Calculated properties

We ran DD-RSH-CAM on As substituting for Si (AsSi) in FeSi-type RuSi (P213) and found that its distance from the As atom to its nearest neighbour, Ru (charge 0) is 2.39 Å and its displacement of the As atom from the lattice site (charge 0) is 0.01 Å.